First-principles data

RPBE-D3//r2SCAN+rVV10 predicts that adsorbed CO on β-Si₃N₄(101̄0) with surface densities of 4.5 nm⁻² NH₂ and 4.5 nm⁻² NH (0.76 intact molecules per nm²) (remark: not checked against measurements) has an adsorption energy (negative if bound) of -0.22 eV. r2SCAN+rVV10 predicts that a Cl atom (bonded to W) of intact adsorbed WOCl4 on clean Ir(111) surface (adsorption density 0.98 nm⁻²) (remark: partly dissociated, with a bond stretched by over 18%; at best metastable, as a reacted form is lower) has a d(Cl–W) of 2.29 Å and a height relative to the topmost heavy atom of the surface before adsorption of 4.5 Å. r2SCAN on r2SCAN+rVV10 geometries predicts that Y dopant on the Hf site at the 180° (010) domain wall in orthorhombic Pca2_1 HfO₂ (tetragonal pattern kept, polar layers in register, +1% biaxial strain transverse to the polar axis, charge -1, defect at (0, 0, 0) (non-polar parent cell), 1 defect per 53 Å² of wall, path with O staying inside its cation tetrahedron) (remark: not checked against measurements) has a clean-wall barrier for an equal wall area of 0.330 eV. hybrid DFT (HSE06) predicts that the complex formed by a fluorine atom occupying a carbon lattice site and a vanadium atom occupying a silicon lattice site in 4H-SiC (space group P6₃mc) (4H polytype, charge +3, spin 1/2, on the quasi-cubic site of C and the quasi-cubic site of Si, about C1 symmetry, nucleus: Si with 4 C at 1.85 to 1.94 Å and 1 V at 2.62 Å, 2.62 Å from the atom with the most spin) (remark: the isotropic part lacks core polarization) has a ²⁹Si HFC A_xx (principal value of smallest magnitude) of -31.5 MHz, an intermediate-magnitude principal value of the ²⁹Si hyperfine tensor of -32.4 MHz and a largest-magnitude principal component of A(²⁹Si) of -35.4 MHz. DFT (PBEsol) gives the band of the scissor of NH2 bonded to Ge (one mode per cell) at the reacting site after the step NH3(g) → NH2* + H* (at the two atoms of one dimer (bare Ge and bare Ge)) on otherwise hydrogen-saturated 2×1 silicon (001) surface (lateral cell size 2.4 nm²) (remark: not checked against measurements; the product may have lower forms) an out-of-plane IR intensity per cell of 3.0 km/mol. hybrid DFT (HSE06) predicts that Nb on Hf's site next to interstitial O in monoclinic HfO2 (space group P21/c) (charge 0, spin 1/2, about C1 symmetry, nucleus: Nb with 7 O at 1.93 to 2.33 Å, part of the defect, 3.66 Å from the atom with the most spin) (remark: not checked against measurements; this charge is never the stable one) has a nuclear quadrupole coupling constant for niobium-93 of -76.6 MHz and an asymmetry of the EFG tensor of 0.65. transition-state theory on HSE06-D3(BJ)//r2SCAN+rVV10 gives the reaction O-H* + La(iPrCp)3 → O-La(iPrCp)2* + iPrCpH (first ligand exchange) on hydroxylated hexagonal La₂O₃(0001) (10.0 OH nm⁻²) (1.20 nm² slab cell) (remark: r2SCAN+rVV10 missed its lab check on barriers; a higher saddle may lie on the way; crowded by its periodic images; the products lie above the transition state) a log10 k (s⁻¹) for barrier crossing from the adsorbed state, 100 °C of 3.1, a log10 k (s⁻¹) for barrier crossing from the adsorbed state, 200 °C of 5.1, a log10 k (s⁻¹) for barrier crossing from the adsorbed state, 300 °C of 6.4 and a log10 k (s⁻¹) for barrier crossing from the adsorbed state, 400 °C of 7.4. r2SCAN+rVV10 gives h-BN-like Zn₀.₆₇Mg₀.₃₃O with 12.5% Y and 6.25% compensating vacancies on the cation sublattice, constrained to be planar (relaxed lattice parameters and positions (zero stress), one Zn₂₃Mg₁₆Y₆O₄₈ SQS, no configurational averaging) (remark: not checked against measurements) a cell parameter a of 3.506 Å and a unit-cell dimension along the c axis of 4.414 Å. rev-vdW-DF2 predicts that the elementary step SiH₃CH₃* → CH₃* + SiH₃* on the Si-terminated tetragonal MoSi₂(112) slab bearing 2.4 (CH₃)₃CN species per nm² (simulation cell of 1.65 nm² in the surface plane) (remark: this method missed its lab check on clean surfaces' barriers; a structure isn't fully relaxed; the barrier may be too low, as DFT didn't follow the whole path) has an activation energy from the adsorbed reactant of 1.86 eV, a reverse barrier height, E_b,rev, from products at infinite separation on the surface of 2.29 eV and a transition-state energy referenced to the vapor-phase reactant of 1.56 eV. HSE06 + transition-state theory with a kT/h prefactor predicts that a Si dangling bond (backed by three C) near the interface of Al2O3 on 4H-SiC(0001) (0.9 Å into the 4H-SiC from interface 1, the Si face, (0001), of 4H-SiC against Al2O3, total charge 0, reaction: Si-H → bare Si + H on a nearby anion) (remark: one path at one site in one model; this method missed its lab check) has a log₁₀ of the forward reaction rate (s⁻¹) including zero-point energy at 125 °C of -15.7 and a log₁₀ of the forward reaction rate (s⁻¹) including zero-point energy at 400 °C of -3.8. RPBE ΔSCF on r2SCAN+rVV10 geometries gives a surface N atom (bonded to 2 H and 3 Ti; donating 2 H bonds to N; 0.2 Å above the adsorbate-free surface's top heavy atom) beside adsorbed atomic H on TiN(111) slab capped by a complete layer of NH in place of the next N plane (adsorption density 1.08 nm⁻²) (remark: its lab check passed, but had no case like this; an idealized termination; the hole is probably overscreened in this small cell) a N 1s core-level binding energy relative to E_F (calibrated against one experimental peak) of 398.26 eV and a N 1s core-level shift with respect to the substrate line of 1.04 eV. DFT (r2SCAN) gives Se on S's site next to interstitial H in 2H-MoS2 (space group P63/mmc) (2H polytype, at the measured lattice, charge -1) (remark: such values missed their lab check, which had only other elements) an initial-state Mo 3d core-level binding-energy shift relative to the perfect crystal, averaged over 2 atoms 4.1 Å from the defect center of -0.41 eV, an initial-state S 2p core-level binding-energy shift relative to the perfect crystal, averaged over 2 atoms 4.4 Å from the defect center of -0.10 eV, a ΔE_B(Mo 3d) w.r.t. perfect bulk (initial-state approx., 1 atom, 4.9 Å from defect center) of -0.32 eV, a ΔE_B(S 2p) w.r.t. perfect bulk (initial-state approx., 1 atom, 5.6 Å from defect center) of -0.38 eV, a ΔE_B(Mo 3d) w.r.t. perfect bulk (initial-state approx., 1 atom, 5.7 Å from defect center) of -0.90 eV and an initial-state S 2p core-level binding-energy shift relative to the perfect crystal, averaged over 2 atoms 5.8 Å from the defect center of -0.39 eV.